Computed values

- α-aluminum oxide, interstitial Fe, charge 0, spin 1, about S6 symmetry, nucleus: Al with 6 O at 1.84 to 1.98 Å, 3.68 Å from the atom with the most spin, mean of 6 alike: hybrid DFT (HSE06) (remark: the isotropic part lacks core polarization) smallest-magnitude principal value of the ²⁷Al hyperfine tensor 1.08 MHz, ²⁷Al principal hyperfine constant Aii (middle in magnitude) 1.32 MHz, ²⁷Al principal hyperfine constant Aii (largest in magnitude) 2.53 MHz
- wurtzite aluminum nitride, As substituting for N, charge +1, spin 1/2, about C3v symmetry, nucleus: Al with 3 N at 1.85 to 1.86 Å and 1 As at 2.47 Å, 2.47 Å from the atom with the most spin: hybrid DFT (HSE06) (remark: the isotropic part lacks core polarization) smallest-magnitude principal value of the ²⁷Al hyperfine tensor -15.0 MHz, ²⁷Al principal hyperfine constant Aii (middle in magnitude) -41.4 MHz, ²⁷Al principal hyperfine constant Aii (largest in magnitude) -41.4 MHz